First-principles data

- CaCl2 [Fm-3m], (110) surface, 11.7 Å film: HSEsol calculated VBM–CBM gap 5.7 eV; vs experiment: bulk CaCl2 (Pnnm): band gap = 10.5 eV (single crystal, XPS and quantum yield)
- manganese diboride [P6/mmm], neutral H interstitial defect (H<sub>i</sub>), 24-atom supercell, B-rich conditions: DFT-PBE (remark: doubtful: it includes the strain energy of another functional's geometry) defect formation energy 2.3 eV
- HfZr3S8 [P1], neutral Zr vacancy (site 1 of 3), 24-atom cell, from the pure elements: DFT-r2SCAN (remark: doubtful: it includes the strain energy of another functional's geometry) defect formation energy 8.2 eV
- rock-salt SnSb [Fm-3m], Mg substituting for Sn, 1 in 16: optB88-vdW (remark: doubtful: it includes the strain energy of another functional's geometry) substitution energy E<sub>sub</sub> -0.3 eV
- ordered Hf<sub>0.5</sub>Ti<sub>0.5</sub>H<sub>2</sub> [R-3m], (11-20) facet, thickness t = 4.9 Å: PET-MAD-S 1.6 (machine-learned potential) E<sub>surf</sub> 1.8 J/m^2
- N-phase sodium niobate: DFT (LDA) (remark: doubtful) mean nearest-neighbour (NN) spacing 1.984 Å
- nickel monosilicide, film with its surfaces parallel to the (010) planes, around 10 Å in thickness: AM05 density of states within about 0.2 eV of the Fermi energy 0.359 states/eV per atom
- Al2 In1 N3 [Cmc2<sub>1</sub>], (110) facet, thickness t = 14.7 Å: DFT-r2SCAN E<sub>surf</sub> 2.1 J/m^2
- As1 Bi1 Ga1 In1 [R3m], (11-20) facet, thickness t = 8.9 Å: DFT-PBEsol electron affinity 3.8 eV
- ordered Ga<sub>0.75</sub>Al<sub>0.25</sub>N [Cm]: DFT-r2SCAN calculated VBM–CBM gap 2.9 eV; vs experiment: Ga0.75Al0.25N (alloy): optical gap = 4.2 eV (film, nanostructure, 10 K, approximate absorption edge, waveguide layer in GaN quantum dot heterostructure, photoluminescence excitation)
- K2NaCl3 [P-3m1], neutral K interstitial, under -1.2% of biaxial strain in the (0001) plane ({111} on the underlying cubic axes), 24-atom cell: DFT-PBE max. displacement of host atoms 2.685 Å
- layered LCO, (11-20) facet, thickness t = 7.0 Å: DFT-PBE work function 4.3 eV; vs experiment: LiCoO2 (R-3m): work function = 4.36 eV (p-type)
- Ag1 Br2 K1 [P-3m1], (10-10) facet, thickness t = 11.0 Å: PW91 electron affinity 3.2 eV
- Bi1 Cl1 O2 Sr1 [Cmcm]: DFT-PBE average volume per atom 21 Å³/atom
- Hf1 O8 Si1 Zr2 [I-4], neutral O vacancy (VO) (4-fold site), 24-atom supercell, elemental reference states: DFT (LDA) (remark: doubtful: it includes the strain energy of another functional's geometry) defect formation energy 6.4 eV
- Cd4 Mg2 Se1 Te5 [Cm]: DFT-r2SCAN (remark: doubtful: it includes the strain energy of another functional's geometry) E<sub>form</sub> -0.8 eV/atom